Simulation summary

Task: estimate the MACE-MPA-0 (machine-learned potential) result for HfZrGe2O8 (P422).
Answer: bulk modulus 223 GPa

Task: estimate the r2SCAN result for Ti2TaNbC4 (R3m).
Answer: lattice constant a 3.121 Å and lattice constant c 30.49 Å

Task: estimate the MACE-MPA-0 (machine-learned potential) result for the (11-20) surface of Co3Ge2 (P-6m2) (5.9 Å film).
Answer: surface energy 1.43 J/m2

Task: estimate the PBE result for the (100) surface of Pb2SnSe3 (Immm) (film 4.3 angstroms in thickness) (remark: doubtful: it includes the strain energy of another functional's geometry).
Answer: surface energy 0.16 J/m2

Task: estimate the SevenNet-0 (machine-learned potential) result for a sheet of HfTiTeSe3.
Answer: energy of mixing from HfTiSe4 and HfTiTe4 as such sheets -9.202 meV/atom

Task: estimate the PET-OMAD-S (machine-learned potential) result for the (001) surface of TaSTe (I-4m2) (10.4 Å film) (remark: doubtful).
Answer: surface energy 0.44 J/m2

Task: estimate the r2SCAN result for a freestanding sheet of La2C2IBr.
Answer: density of states within about 0.4 eV of the Fermi level 0.256 states/eV per atom

Task: estimate the r2SCAN result for Ga3AlO6 (Cm).
Answer: electron effective mass 0.30 m_e

Q: What does HSE06@PBE give for the (110) surface of zinc-blende ZnS (film 15.4 angstroms in thickness)?
A: The calculated band gap is 3.48 eV.
Experiment gives bulk ZnS (β, F-43m) a band gap of 3.6 eV (0 K).

Q: What does PBE give for the (010) surface of Sb4Se3Te3 (C2/m) (8.3 Å film)?
A: The electron affinity is 4.15 eV.

Task: estimate the r2SCAN result for neutral Al_Cu in Cu2Al3 (P-1) (35-atom cell, Cu-rich growth conditions) (remark: doubtful: it includes the strain energy of another functional's geometry).
Answer: formation energy 0.66 eV

Task: estimate the GFN1-xTB (tight binding) result for Cl_Se (next to 3 Nb) in MoNbSe4 (P-6m2) (Cl doping level: 6.25%) (remark: doubtful: it relaxed to a cell whose proportions differ from the given one's by over 8%).
Answer: density of states within about 0.4 eV of the Fermi level 0.444 states/eV per atom

Task: estimate the r2SCAN+rVV10 result for the (010) surface of GST (Cm) (film 12.2 angstroms in thickness) (remark: doubtful: it includes the strain energy of another functional's geometry).
Answer: surface energy 0.27 J/m2

Q: What does r2SCAN give for Au substituting for Zn (site 2 of 2) in Cd4Zn2SSe5 (P3m1) (1 in 6)?
A: The lattice constant a is 4.187 Å, the lattice constant c is 20.83 Å, the mean distance from the doped site to its 4 nearest neighbours is 2.609 Å and the change in volume per atom is 0.491 %.

Task: estimate the PBEsol result for FeCo5 (Cm) (remark: doubtful).
Answer: density of states within about 0.4 eV of the Fermi level 1.119 states/eV per atom and spin polarisation near the Fermi level -35.06 %

Task: estimate the HSEsol result for a freestanding sheet of GeBiSbTe4 (R3m) (1-layer slab).
Answer: calculated smallest direct gap 1.268 eV
In experiments on bulk GeBiSbTe4 (trigonal, R-3m), the band gap is 0.2 eV.